Simulation summary

bilayer of MoSiGeN4 (N-Si-N-Mo-N-Ge-N from the bottom) on MoSiGeN4 (N-Ge-N-Mo-N-Si-N from the bottom) in AbBcBbA CbBaBbC stacking, stacking sequence read from the bottom up, capital letters denote anions
functional: LDA
remark: not checked against measurements
VBM relative to the vacuum level above: -5.877 eV
vacuum-aligned CBM (top-side vacuum reference): -4.557 eV

a bilayer of MoSSe (Se-Mo-S from the bottom) on MoSSe (S-Mo-Se from the bottom) in AbA BcB stacking, at -2% biaxial strain, sites lettered from the bottom, anions in capitals
functional: HSE06 on r2SCAN+rVV10 geometries
remark: not checked against measurements
K-point valence band edge referenced to the upper vacuum level: -6.385 eV
layer 1 character of the valence-band maximum (bottom layer = 1): 1 %
layer 2 character of the valence-band maximum (bottom layer = 1): 99 %
E_CBM at wave vector 0.56 × ΓK w.r.t. the vacuum above the top surface: -4.425 eV
fraction of the CBM state localized on layer 1 from the bottom: 55 %
fraction of the CBM state localized on layer 2 from the bottom: 46 %

an α-In2Se3-type monolayer of AlInS3 (S-Al-S-In-S from the bottom), relaxed from a polar start, fourfold metal below and sixfold above
functional: PBEsol with spin-orbit coupling
remark: not checked against measurements; another form is lower than the polar one
VBM at Γ relative to the vacuum level above: -6.797 eV
EC(M) − E_vac,top: -5.238 eV

bilayer of GaSe-type Ga2SSe (Se-Ga-Ga-S from the bottom) on PtSe2 in AbC BccB stacking, anion positions in capital letters, lowest plane first, strained to remove the lattice mismatch
functional: rev-vdW-DF2 with spin-orbit coupling
remark: not checked against measurements
E_VBM relative to the top-surface vacuum level, at k = Γ + 0.24(K − Γ): -5.717 eV
layer 1 character of the valence-band maximum (bottom layer = 1): 72 %
layer 2 character of the valence-band maximum (bottom layer = 1): 28 %
E_CBM − E_vac(top) at 0.44 of the way from Γ to M: -4.643 eV
fraction of the CBM state localized on layer 1 from the bottom: 94 %
fraction of the CBM state localized on layer 2 from the bottom: 6 %

an SnS-type monolayer of SnGeSSe (Ge and Se above, Sn and S below), relaxed from a polar start
functional: PBEsol with spin-orbit coupling
remark: not checked against measurements
valence-band maximum (VBM) referenced to the upper vacuum level, located 0.80 of the way along Γ→X: -4.589 eV
E_CBM at wave vector 0.85 × ΓY w.r.t. the vacuum above the top surface: -3.675 eV

BP atop Se-Mo-S (bottom to top) MoSSe, AbA Ba stacking, anion positions in capital letters, lowest plane first, strained to remove the lattice mismatch
functional: rev-vdW-DF2
remark: not checked against measurements
VBM relative to the vacuum level above: -5.338 eV
vacuum-aligned CBM (top-side vacuum reference): -4.395 eV

bilayer of boron phosphide on WSSe (S-W-Se from the bottom) in AbA Cb stacking, anion positions in capital letters, lowest plane first, strained to remove the lattice mismatch
functional: HSE06 on r2SCAN+rVV10 geometries
remark: not checked against measurements
K-point valence band edge referenced to the upper vacuum level: -5.178 eV
layer 1 character of the valence-band maximum (bottom layer = 1): 82 %
layer 2 character of the valence-band maximum (bottom layer = 1): 18 %
E_CBM at K w.r.t. the vacuum above the top surface: -4.154 eV
fraction of the CBM state localized on layer 1 from the bottom: 2 %
fraction of the CBM state localized on layer 2 from the bottom: 98 %

bilayer of GaSe-type GaInSe2 (Se-In-Ga-Se from the bottom) on GaSe-type GaInSe2 (Se-Ga-In-Se from the bottom) in AbbA CbbC stacking, stacking sequence read from the bottom up, capital letters denote anions
functional: r2SCAN+rVV10
remark: not checked against measurements
E_VBM relative to the top-surface vacuum level, at k = Γ + 0.18(K − Γ): -5.738 eV
layer 1 character of the valence-band maximum (bottom layer = 1): 50 %
layer 2 character of the valence-band maximum (bottom layer = 1): 50 %
EC(Γ) − E_vac,top: -4.196 eV
fraction of the CBM state localized on layer 1 from the bottom: 50 %
fraction of the CBM state localized on layer 2 from the bottom: 50 %

two-layer GaSe in parallel orientation (lower layer AbbA, upper layer BccB), under a normal load of 8 GPa, stacking sequence read from the bottom, uppercase = anion
functional: optB86b-vdW
remark: not checked against measurements
VBM relative to the vacuum level above: -5.274 eV
vacuum-aligned CBM (top-side vacuum reference): -4.217 eV

an antiparallel bilayer of GaSe-type AlS on HfS2 in AbC BaaB stacking, sites lettered from the bottom, anions in capitals, strained to a common lattice
functional: LDA
remark: not checked against measurements
VBM relative to the vacuum level above: -6.285 eV
vacuum-aligned CBM (top-side vacuum reference): -5.473 eV

antiparallel bilayer of CdI2-type ZnBr2 on HfSe2 with AbC AcB stacking, anion positions in capital letters, lowest plane first, strained to remove the lattice mismatch
functional: r2SCAN+rVV10
remark: not checked against measurements
VBM at Γ relative to the vacuum level above: -5.781 eV
layer 1 character of the valence-band maximum (bottom layer = 1): 100 %
layer 2 character of the valence-band maximum (bottom layer = 1): 0.00 %
EC(M) − E_vac,top: -4.876 eV
fraction of the CBM state localized on layer 1 from the bottom: 100 %
fraction of the CBM state localized on layer 2 from the bottom: 0.00 %

5-layer stack of InSe in AbbA CaaC AbbA BccB CaaC stacking, stacking sequence read from the bottom up, capital letters denote anions
functional: LDA
remark: not checked against measurements
VBM relative to the vacuum level above: -5.509 eV
vacuum-aligned CBM (top-side vacuum reference): -4.912 eV

AbC BaC-stacked ZrSSe on HfSe2, with ZrSSe ordered Se-Zr-S from the bottom, anion positions in capital letters, lowest plane first, strained to remove the lattice mismatch
functional: rev-vdW-DF2
remark: not checked against measurements
VBM relative to the vacuum level above: -5.714 eV
vacuum-aligned CBM (top-side vacuum reference): -5.332 eV

AbC BaC-stacked HfSSe on HfSe2, with HfSSe ordered S-Hf-Se from the bottom, anion positions in capital letters, lowest plane first, strained to remove the lattice mismatch
functional: HSE06 on r2SCAN+rVV10 geometries
remark: not checked against measurements
VBM at Γ relative to the vacuum level above: -6.073 eV
layer 1 character of the valence-band maximum (bottom layer = 1): 99 %
layer 2 character of the valence-band maximum (bottom layer = 1): 1 %
EC(M) − E_vac,top: -4.916 eV
fraction of the CBM state localized on layer 1 from the bottom: 97 %
fraction of the CBM state localized on layer 2 from the bottom: 3 %

a bilayer of GaSe-type GaInTe2 (Te-In-Ga-Te from the bottom) on GaSe-type GaInTe2 (Te-Ga-In-Te from the bottom) in AbbA BccB stacking, sites lettered from the bottom, anions in capitals
functional: LDA
remark: not checked against measurements
VBM relative to the vacuum level above: -5.065 eV
vacuum-aligned CBM (top-side vacuum reference): -4.223 eV

bilayer of H-WSeTe (Se-W-Te from the bottom) on H-WSeTe (Te-W-Se from the bottom) in AbA BcB stacking, stacking sequence read from the bottom up, capital letters denote anions
functional: rev-vdW-DF2 with spin-orbit coupling
remark: not checked against measurements
VBM at Γ relative to the vacuum level above: -4.315 eV
layer 1 character of the valence-band maximum (bottom layer = 1): 47 %
layer 2 character of the valence-band maximum (bottom layer = 1): 53 %
E_CBM at wave vector 0.58 × ΓK w.r.t. the vacuum above the top surface: -3.643 eV
fraction of the CBM state localized on layer 1 from the bottom: 64 %
fraction of the CBM state localized on layer 2 from the bottom: 36 %